First-principles data

H at an interstitial site in amorphous In-Ga-Sn oxide (In:Ga:Sn = 4:1:1 at. ratio), model 4 (155 atoms/cell), Fermi level at EC, reservoir ½H₂ by HSE06 hybrid DFT (remark: a learned potential made the glass; the activation energy is too high, to judge by measurements on In-Ga-Zn oxides) => formation energy of the most stable site plus percolation barrier for migration, charge +1 -0.03 eV